DFT results

| Crystal | Method | Hf-L bond length in the reactant (L = leaving ligand, bound through I) [Å] | Wiberg-Mayer bond order to the leaving group (total) | Relaxed force constant of the bond that breaks [N/m] | net Bader charge on the leaving group in the reactant [e] | Electronic bond dissociation energy without fragment relaxation [kJ mol⁻¹] |
|---|---|---|---|---|---|---|
| gas-phase reaction HfCl3I → HfCl3 + I | PBE0-D3(BJ) | 2.671 | 1.16 | 180 | -0.52 | 409 |